Simulation summary

Calculations on RuCo2Ni3Si3 (Amm2, #38) (using the RuPd2Ni3Si3 cell parameters) with GGA-PBEsol yield a density of electronic states g(E) within roughly 0.2 eV on either side of the Fermi level of 0.817 states/eV per atom, a spin polarization ratio near the Fermi energy of -25.24 % and a max. atomic spin moment ms of 0.678 μB. With CHGNet 0.3.0 (machine-learned potential), we obtain for cubic BaSnO3 (Pm-3m) (+1% uniaxial strain along [111], other dimensions held) (remark: without LO-TO splitting) an ω_max(Γ) of 497 1/cm. Measurements on BaSnO3 (cubic perovskite, Pm-3m) find a highest zone-centre phonon of 723 cm⁻¹ (single crystal, LO3 mode, flux-grown, far-IR spectroscopy). With GGA-PBEsol, we obtain for orthorhombic barium bromide (Pnma, #62) a maximum distance from Ba to its first-shell neighbors of 3.704 Å. Calculations on Cs2LiPb3I9 (P-3m1, #164) with GGA-PBE yield a mean atomic volume of 52 Å^3/atom. With LAK, we obtain for Nb2WVO8 (Cmm2, #35) a magnetization M of 0.2 μ_B/atom. Calculations on ordered TaWSe3.5Te0.5 (P1, #1) (+2.4% strain applied along the [001] axis) with PBE+D3(BJ) (remark: doubtful: it relaxed to a cell whose proportions differ from the given one's by over 8%) yield a mean atomic volume of 21 Å^3/atom. With r²SCAN, we obtain for HfTa2Nb3C6 (Cm, #8) (ε_biax = +1.5% in the (100) plane) a density of electronic states g(E) within roughly 0.4 eV on either side of the Fermi level of 0.306 states/eV per atom. Calculations on Hf3W2N5 (R-3m) with rSCAN yield a density of electronic states g(E) within roughly 0.2 eV on either side of the Fermi level of 0.382 states/eV per atom. With GGA-PBEsol, we obtain for CrAuO2 (R-3m) (at 10 GPa) a mean atomic volume of 11 Å^3/atom. With GGA-PBE, we obtain for Na2CrFeF6 (C2/m, #12) a lowest optical-branch frequency at the BZ center (negative for an imaginary mode) of -262.1 1/cm. With GGA-PBE, we obtain for a sheet of VS2 a work function Φ of 5.9 eV. Calculations on TiNb2MoCo8 (P-4m2, #115) with r²SCAN (remark: doubtful) yield a density of electronic states g(E) within roughly 0.4 eV on either side of the Fermi level of 1.081 states/eV per atom, a spin polarization ratio near the Fermi energy of -18.63 % and a max. atomic spin moment ms of 1.761 μB.